Computed values

Compound; Symmetry; Case; Method; Remark; Result; measured
ordered W0.75Mo0.25S0.25Se1.75; No. 6; neutral Se monovacancy (V_Se) (site 6 of 7), supercell of 24 atoms; hybrid DFT (HSE06); -; "computed largest E_g near the Fermi energy 0.612 eV; computed gap between the highest occupied and lowest unoccupied levels 0.612 eV"; -
Sc3In2Al3N8; P2/m; neutral N interstitial, 32-atom cell; DFT (LDA); doubtful: the moment doesn't fit the electron count, so bands are partly filled on this k-mesh; "total magnetic moment per cell 0.750 μ_B; largest single-site spin moment (m_max) 0.241 μ_B"; -
Ag2 Be1 Se4 Si1; No. 82; -; PET-OMat-S (machine-learned potential); -; "Voigt–Reuss–Hill shear modulus 19.93 GPa; Young's modulus (Voigt–Reuss–Hill average) 53.44 GPa; elastic stiffness coefficient c11 80.69 GPa; elastic stiffness coefficient c12 48.40 GPa; elastic stiffness coefficient c13 45.83 GPa; elastic stiffness coefficient c33 66.00 GPa"; -
Mo1 Ta1 W6; No. 123; Hf replacing Ta (Hf_Ta), 1 of 4 replaced; DFT (LDA); -; density of states within about 0.4 eV of the Fermi energy 0.429 states/eV per atom; -
Rb2PdH2; I4/mmm; -; DFT (r2SCAN); -; cell volume per atom 24 Å³ per atom; -
Co1 Ga1 Sc2; No. 123; neutral Ga monovacancy (V_Ga), supercell of 32 atoms; PBEsol+DMFT; -; "largest screened d-shell local moment in the paramagnetic phase 0.554 μ_B; largest instantaneous d-shell moment m_inst 1.518 μ_B"; -
NiGa2O4; I41/amd; Pb substituting for Ga, 1 in 8; hybrid DFT (HSE06); -; "total magnetic moment per cell 7.111 μ_B; largest single-site spin moment (m_max) 1.744 μ_B"; -
anatase TiO2; No. 141; (101) face, 14.0 Å slab; hybrid DFT (HSE06); -; computed lowest direct bandgap 4.463 eV; bulk TiO2 (anatase, I41/amd): smallest direct gap = 3.5 eV
Ag4 Au3 Sn2; No. 12; neutral Au monovacancy (V_Au) (next to 8 Ag and 4 Sn), supercell of 36 atoms; DFT-PBEsol; -; density of states within about 0.4 eV of the Fermi energy 0.313 states/eV per atom; -
S1 Se1 Te1 Zn3; No. 44; -; OFR2; -; harmonic average of the effective mass of holes over crystal directions 0.262 m0; -
Ti2Pt2S3Se5; Pm; Cl substituting for S (site 3 of 3), 16.7% Cl; HSE06+D3(BJ); -; density of states within about 0.4 eV of the Fermi energy 0.269 states/eV per atom; -
tetragonal Mg2TiO4; -; Au replacing Mg (Au_Mg) (4-fold site), 1 of 8 replaced; DFT (r2SCAN); -; ΔE_sub 7.7 eV; -
Ba1 Mg1 Pd1 Sr1; No. 160; -; DFT (r2SCAN); -; enthalpy of formation -0.3 eV/atom; -
hexagonal K3Bi; P63/mmc; (0001) surface, 5.4 Å film; MS1; -; VBM depth below vacuum 2.3 eV; -
hexagonal GeSb4Te7; P-3m1; Mn substituting for Ge, 1 in 4; rev-vdW-DF2; -; ΔE_sub 0.2 eV; -
Al3 Co2 Pt1 Zr3; No. 189; Rh replacing Co (Rh_Co), 1 of 6 replaced; DFT (r2SCAN); -; density of states within about 0.4 eV of the Fermi energy 0.537 states/eV per atom; -
Bi3 Sb1 Te2; No. 15; (010) face, 13.9 Å slab; SevenNet-0 (machine-learned potential); -; E_surf 0.1 J/m2; -
Al4 Ga1 In1 Se6; No. 8; -; SevenNet-0+D3(BJ) (machine-learned potential); -; enthalpy of formation -0.6 eV/atom; -
Ba1 Cu2 Ge1 S4; No. 152; neutral H interstitial (H_i), vs. pure elements, 24 atoms/cell; DFT (LDA); doubtful: it includes the strain energy of another functional's geometry; formation energy E_f 0.9 eV; -
Ga1 Ir1 La1 Y1; No. 38; -; hybrid DFT (HSE06); -; computed E_gap 0.0 eV; -
Mg3Sc3Pd2Au; P-62m; (10-10) surface, 6.2 Å film; r2SCAN+SOC; doubtful: it includes the strain energy of another functional's geometry; E_surf 1.3 J/m2; -
Ta2NbIr; P42/mmc; -; OFR2; -; density of states within about 0.4 eV of the Fermi energy 0.622 states/eV per atom; -
CaGe2; P-3m1; -; DFT (LDA); -; density of states within about 0.4 eV of the Fermi energy 0.225 states/eV per atom; -
Ti1 V5; No. 65; -; hybrid DFT (HSE06); -; density of states within about 0.2 eV of the Fermi energy 1.162 states/eV per atom; -